r2SCAN run on La2PdN in Cmcm finished: g(E_F) = 0.50 per eV per atom